We ran r2SCAN+rVV10 on Ca-doped, O-deficient tetragonal Hf<sub>0.5</sub>Zr<sub>0.5</sub>O<sub>2</sub> (P42/nmc) with Ca on 3.12% of cation sites and compensating vacancies on 1.56% of O sites (film constrained in plane to the (111) net of the polar phase, biaxially strained by +2%, own lowest-energy orientation, alloy modeled by one Zr<sub>16</sub>Hf<sub>15</sub>CaO<sub>63</sub> SQS) (remark: not checked against measurements; the tetragonal cell is distorted, and is tetragonal only on average) and found that its mean optical permittivity is 4.83.
When Y on Ge's site in zinc-blende GeSi (space group F-43m) (with the pure elements as reservoirs) is calculated with r2SCAN with HSE06 band edges (remark: not converged with the cell's size; not checked against measurements), the formation energy with Fermi level in mid gap is 2.13 eV and the most stable charge with Fermi level in mid gap is -1 e.
When an added F atom (bonded to 1 Si at 1.59 Å; 0.7 Å into the amorphous SiO2 from the interface at the Si face (0001) of 4H-SiC) at a Si dangling bond (backed by three C) with added F (charge 0; 0.1 Å into the 4H-SiC from the interface at the Si face (0001) of 4H-SiC) in a stack of SiO<sub>2</sub>/4H-SiC (polar faces) is calculated with PBEsol ΔSCF on HSE06 geometries (remark: atoms' shifts narrowly missed their lab check; one small model of the interface), the core-level F 1s binding energy (from the valence band maximum of 4H-SiC, calibrated to one measured line) is 684.68 eV.
When the reaction O-H* + Ru(EtCp)2 → O-Ru(EtCp)* + EtCpH (Ru(EtCp)2 = bis(ethylcyclopentadienyl)ruthenium) at a full inhibitor layer of trimethoxy(propyl)silane (bound by Si(nPr)(OMe)3 + H* → SiC5H13O2* + CH4O; 2.0 per nm²), less one molecule per cell, on amorphous WO<sub>3</sub> with an OH density of 4.1 nm⁻², as a model of native W oxide (slab cell with a surface area of 1.46 nm²) is calculated with rev-vdW-DF2//r2SCAN+rVV10 (remark: not checked against measurements; one patch of a glass that a learned potential made), the reaction energy (from the separated reactants to the adsorbed products) is 0.12 eV and the reaction energy (from the separated reactants to the separated products) is 1.01 eV.
When an In atom (neighbours O at 2.04, 2.17, 2.18, 2.25, 2.32 and 2.56 Å; nearest metal Zn at 3.12 Å; 5.46 Å from the defect) at an O vacancy (charge +1; the missing O was bonded to 1 Ga and 2 Zn; nearest metals Ga at 1.7 Å, Zn at 2.1 Å, Zn at 2.4 Å, Ga at 3.2 Å and Ga at 3.4 Å) in amorphous InGaZnO4 is calculated with r²SCAN (remark: a learned potential made the glass; it may ionize in a larger cell; this form is never the stable one in HSE06), the net s spin on the atom (in its PAW sphere) is 0.003 electrons, the net p spin on the atom (in its PAW sphere) is 0.001 electrons and the net d spin on the atom (in its PAW sphere) is 0.000 electrons.
We ran scalar-relativistic CCSD(T) on an isolated pair of neutral Y and Tl atoms (lowest electronic state found, relative to the separate atoms) (remark: not checked against measurements) and found that its interaction energy (0.45 Å apart) is 5160.5 eV, its interaction energy (0.5 Å apart) is 3679.0 eV, its interaction energy (0.6 Å apart) is 2015.5 eV, its interaction energy (0.7 Å apart) is 1186.3 eV, its interaction energy (0.8 Å apart) is 716.8 eV and its interaction energy (0.9 Å apart) is 440.5 eV.
When substitutional Ni on the Rh site at the Σ3 (111)[1-10] symmetric tilt grain boundary of CsCl-type RhAl (areal solute density 1/0.61 nm⁻²) is calculated with RPBE (remark: not checked against measurements), the segregation energy from a substitutional site in bulk RhAl (negative if bound) (most stable site) is -0.18 eV.
When the band of the bend of OH bonded to Hf and Si (one mode per cell) at the reacting site after the step O-H* + HfBr4 → O-HfBr3* + HBr on OH-terminated α-cristobalite SiO<sub>2</sub>(101) with 4.9 single Si-OH groups per nm² (A<sub>cell</sub> = 1.6 nm²) is calculated with PBEsol (remark: not checked against measurements; the product may have lower forms), the infrared intensity (per cell, field normal to the surface) is 110 km/mol.
We ran PBE0-D3(BJ)//ωB97X-D3(BJ) on the gas-phase dissociative ionization e⁻ + SH(NMe2) → SH⁺ + NMe2 + 2 e⁻ (remark: not checked against measurements) and found that its thermochemical threshold energy at 0 K is 12.79 eV.
When gaseous NbBr (name: niobium monobromide) is calculated with CCSD(T)//ωB97X-D3(BJ) (remark: not checked against measurements), the vertical ionization energy is 7.18 eV, the adiabatic ionization energy is 7.07 eV and the vertical electron affinity is 1.06 eV.
When gaseous SnClBr3 (name: tribromochlorotin) is calculated with binary-encounter-Bethe (BEB) theory on Hartree-Fock orbitals with an ωB97M-V threshold (remark: not checked against measurements), the total electron-impact ionization cross section at 12 eV is 0.127 Å², the total electron-impact ionization cross section at 15 eV is 2.51 Å², the total electron-impact ionization cross section at 20 eV is 7.17 Å², the total electron-impact ionization cross section at 30 eV is 12.8 Å², the total electron-impact ionization cross section at 50 eV is 16.8 Å² and the total electron-impact ionization cross section at 70 eV is 17.1 Å².
When NH<sub>3</sub> on acac-precovered Ru(0001) (1.9 acac/nm²) (1.59 nm² cell, acac: acetylacetonate) is calculated with optB88-vdW//rev-vdW-DF2 (remark: the same calculation in rev-vdW-DF2 missed its lab check on clean surfaces), the adsorption energy (negative if bound) is -1.60 eV.
When the decomposition of adsorbed Si(CH<sub>3</sub>)<sub>2</sub>(OC(CH<sub>3</sub>)(CHC(CH<sub>3</sub>)(O))) to adsorbed Si(CH<sub>3</sub>)(OC(CH<sub>3</sub>)(CHC(CH<sub>3</sub>)(O))) and adsorbed CH<sub>3</sub> on Ir(111) is calculated with optB88-vdW//rev-vdW-DF2 (remark: the same calculation in rev-vdW-DF2 missed its lab check), the activation barrier from the adsorbed reactant is 0.42 eV.
We ran harmonic transition-state theory on r2SCAN+rVV10//rev-vdW-DF2 on the decomposition of C<sub>2</sub>H<sub>2</sub>* to CHC* + H* over Al/Ni-terminated NiAl(110) in the presence of preadsorbed atomic iodine (3.2 atoms/nm²) (lateral cell area: 0.94 nm²) (remark: the same calculation in rev-vdW-DF2 missed its lab check on clean surfaces' barriers; the barrier may be too high, as the path starts above the reactants' lowest state) and found that its log10 of the forward rate constant in s⁻¹ (200 °C) is -2.2, its log10 of the forward rate constant in s⁻¹ (300 °C) is 0.5, its log10 of the forward rate constant in s⁻¹ (400 °C) is 2.5 and its log10 of the backward rate constant in s⁻¹ (300 °C, per site at unit coverages) is 3.1.
When Sr-doped m-Hf<sub>0.5</sub>Zr<sub>0.5</sub>O<sub>2</sub> (P21/c), 9.38 cat% Sr, with 4.69% compensating O vacancies (unstressed, disorder represented by a single Zr<sub>15</sub>Hf<sub>14</sub>Sr<sub>3</sub>O<sub>61</sub> quasirandom cell) is calculated with HSE06, the mean static permittivity (at fixed strain) is 18.9, the lowest principal static permittivity (at fixed strain) is 16.4, the middle principal static permittivity (at fixed strain) is 19.2 and the highest principal static permittivity (at fixed strain) is 21.0.
When an O3≡Ge• dangling bond near the GeO<sub>2</sub>/Ge(001) interface (distance from interface 2 into the amorphous GeO<sub>2</sub>: 3.6 Å) is calculated with HSE06 (remark: one site in one model; this method missed its lab check), the vertical level above valence band of Ge (charge -1 to 0) is -0.19 eV, the relaxation energy after the vertical transition (charge -1 to 0) is 0.80 eV and the mass-weighted displacement ΔQ between the charge states (0/-1) is 3.8 amu^½ Å.
When H interstitial in amorphous Ga-Zn-O (Ga:Zn = 1:2) (averaged over sites) is calculated with HSE06 (remark: a learned potential made the glass; not checked against measurements), the lowest single-hop barrier (charge +1, the proton moves to another O) is 0.62 eV.
When HNMe2 adsorbed on 4H-SiC(0001), with one OH on each top Si atom (molecular adsorption, coverage 1.02 nm⁻²) is calculated with rev-vdW-DF2//r2SCAN+rVV10 (remark: not checked against measurements; an idealized termination), the adsorption energy (negative if bound) is -0.63 eV.
We ran HSE06 on r2SCAN geometries on an O atom (bonded to 3 Ga and 1 Zn; 2.67 Å from the defect) at an O vacancy holding one H (charge -1; as H on metal; the missing O was bonded to 1 Ga and 3 Zn; nearest metals Ga at 1.6 Å, Zn at 1.6 Å, Ga at 2.0 Å, Ga at 3.2 Å and Ga at 3.3 Å) in amorphous mixed oxide of indium, gallium and zinc in the atomic proportions 1:3:2 (remark: such values missed their lab check; a learned potential made the glass; it may ionize in a larger cell; metals trap two of the electrons, and in HSE06 such forms are almost never as stable as charge +1) and found that its quadrupole coupling C_Q of ¹⁷O is -2.35 MHz.
When BN(C(CH<sub>3</sub>)(NCH<sub>3</sub>))(CH<sub>3</sub>)* → Me-amd* + B* on Ni(111) (Me-amd: N,N'-dimethylacetamidinate) is calculated with optB88-vdW//rev-vdW-DF2 (remark: the same calculation in rev-vdW-DF2 missed its lab check), the activation barrier from the adsorbed reactant is 1.76 eV.
When Ce-doped monoclinic ZrO<sub>2</sub> (P21/c) with 12.5% of cation sites substituted (unstressed, disorder represented by a single Zr<sub>28</sub>Ce<sub>4</sub>O<sub>64</sub> quasirandom cell) is calculated with HSE06 on r2SCAN+rVV10 geometries (remark: not checked against measurements), the energy relative to the polar Pca21 phase is -42.7 meV per formula unit.
When the reaction SiCl2N(CH3)2* → SiClN(CH3)2* + Cl* on Ni/Si-terminated NiSi(111) is calculated with r2SCAN+rVV10//rev-vdW-DF2 (remark: the same calculation in rev-vdW-DF2 missed its lab check), the activation barrier from the adsorbed reactant is 0.86 eV.
We ran HSE06 ΔSCF on r2SCAN+rVV10 geometries on a Si atom (in CH3Cl2Si; bonded to C and 2 Cl, and to Si of the surface) of reacted SiMeCl3 (split into CH3Cl2Si (on Si) and Cl (on Si)) on Si(100)-p(2×2) (clean, buckled dimers) (adsorption density 0.85 nm⁻²) (remark: its lab check passed, but had no case like this; other products may be lower) and found that its core-level Si 2p3/2 binding energy (from the vacuum level of the adsorbate-free surface, calibrated to one measured line) is 106.69 eV and its core-level Si 2p3/2 binding-energy shift (relative to the substrate's own line) is 2.40 eV.
When interstitial H in bixbyite In2O3 (space group Ia-3) is calculated with DD-RSH-CAM, the distance from the H atom to its nearest neighbour, O (charge +1) is 0.98 Å.
When an In atom (with a share of the trapped electrons; neighbours O at 2.12, 2.12 and 2.20 Å; nearest metal In at 2.79 Å; 2.3 Å from the defect) at an O vacancy holding one H (charge -1; as H on metal; the missing O was bonded to 2 In and 2 Zn; nearest metals Zn at 2.0 Å, Zn at 2.1 Å, In at 2.1 Å, In at 2.3 Å and In at 3.7 Å) in amorphous mixed oxide of indium, gallium and zinc in the atomic proportions 5:1:6 is calculated with r²SCAN (remark: not checked against measurements; a learned potential made the glass; metals trap two of the electrons, and in HSE06 such forms are almost never as stable as charge +1; includes a lasting rearrangement of the glass; without the cell's charged background, about 0.2 eV higher per unit of positive charge; with the core hole its sign may differ), the initial-state In 1s binding-energy shift (relative to its element's mean in the defect-free film) is 0.41 eV and the initial-state In 1s binding-energy shift (relative to the same atom without the defect) is 0.32 eV.
When an O vacancy with added NH near the interface of amorphous Al2O3 on amorphous InGaZnO4 (0.6 Å into the amorphous Al2O3 from interface 1) is calculated with HSE06 (remark: one site in one model; the passivant doesn't stay bonded at the defect; this method missed its lab check), the transition level above valence band of amorphous InGaZnO4 (+2/+1) is 1.08 eV and the transition level above valence band of amorphous InGaZnO4 (+1/0) is 1.25 eV.
We ran LAK with a full core hole on r2SCAN geometries on an O atom (of a hydroxyl; neighbours Ga at 1.91 Å (which has 5 O), Ga at 1.95 Å (5 O); H at 0.978 Å; 0.98 Å from the defect) at interstitial H (charge +1; as a hydroxyl; nearest metals Ga at 2.4 Å, In at 2.5 Å, Ga at 2.5 Å, In at 2.6 Å and In at 3.3 Å) in amorphous indium-gallium oxide (3:1 In:Ga) (broadened by 1 eV, energy scale aligned to the experimental peak of ZnO) (remark: such values missed their lab check; a learned potential made the glass) and found that its onset of the O K-edge absorption (where the cross-section reaches 0.25 Mb) is 534.25 eV, its centroid of the O K-edge absorption (over 528 to 548 eV) is 539.99 eV, its peak energy of the O K-edge absorption (1st of 3 peaks) is 536.4 eV, its peak energy of the O K-edge absorption (2nd of 3 peaks) is 539.6 eV and its peak energy of the O K-edge absorption (3rd of 3 peaks) is 547.2 eV.
When an antiparallel bilayer of GaS on H-MoTe2 sliding from AbA BaaB to AbA CbbC stacking (site order bottom to top, uppercase = anion, coherently strained layers) is calculated with LDA (remark: not checked against measurements), the lattice constant is 3.498 Å, the change in the electrostatic potential step (vacuum above minus below) is 8.8 mV, the switchable 2D polarization (half the magnitude of the change in the vertical dipole per area) is 0.039 pC/m, the sliding barrier (out of AbA BaaB stacking) is 26.76 meV per unit cell, the sliding barrier per area (out of AbA BaaB stacking) is 2.525 meV/Å² and the sliding barrier (out of AbA CbbC stacking) is 5.99 meV per unit cell.
When wurtzite-type AlN with In substituting 8.33% of the cations in c-axis-oriented columns (fully relaxed Al<sub>44</sub>In<sub>4</sub>N<sub>48</sub> supercell, single-domain) is calculated with LDA (remark: not checked against measurements), the elastic constant C11 is 377 GPa, the elastic constant C12 is 141 GPa, the elastic constant C13 is 110 GPa, the elastic constant C33 is 366 GPa and the elastic constant C44 is 107 GPa.
When the EI fragmentation MgCl(SH) + e⁻ → [SH]⁺ + MgCl + 2e⁻ (gas phase) is calculated with r2SCAN-D4//ωB97X-D3(BJ) (remark: not checked against measurements), the thermochemical threshold energy at 0 K is 13.79 eV.
We ran HSE06 on near-interfacial H_i defect in an a-SiO<sub>2</sub>/a-InGaZnO<sub>4</sub> stack (1.9 Å from interface 2 in a-InGaZnO<sub>4</sub>, bonded to 1 O for q = +1 and to 1 O for q = -1) (remark: one site in one model; the H stays a proton, with its electrons on the stack's own atoms) and found that its net spin moment (charge state 0) is 1 μB, its length of the H atom's shortest bond, to O (charge state 0) is 0.995 Å, its intrinsic atomic orbital (IAO) charge of the H atom (charge state 0) is 0.39 e and its largest Hirshfeld spin of one atom, on Ga (charge state 0) is 0.31 μB.
We ran CCSD(T)//PBE0-D3(BJ) on the gas-phase reaction AlCl2(OSiMe3) → AlCl2 + OSiMe3 (remark: not checked against measurements) and found that its bond dissociation enthalpy at 298 K is 563.2 kJ/mol.